Computed values

formula, symmetry, case, method, cell volume per atom [Å³ per atom]
CoCu3In4, P3m1, -, PET-OMat-S (machine-learned potential), 18.8
orthorhombic AlGaAs2, "Pmn21, No. 31", -, PET-OMAD-S (machine-learned potential), 22.8
monoclinic TiTaV2C4, "P2/c, No. 13", under biaxial strain of -0.75% in the (100) plane, PET-OMAD-S (machine-learned potential), 9.5
tetragonal Ta3Si5C8, "P-4, No. 81", -, PET-OMAD-S (machine-learned potential), 11.8
W2TiRuO8, P2/m, +1% biaxial strain in the (001) plane, GGA-PBEsol, 10.8
monoclinic Ge2HfN4, "Cc, No. 9", under biaxial strain of +0.5% in the (100) plane, SevenNet-0 (machine-learned potential), 12.2
WReO6, P4/mmm, at 9 GPa, PET-MAD-S 1.6 (machine-learned potential), 12.9
Na2H2OS, Pm, +0.8% uniaxial strain along [001], LDA, 13.0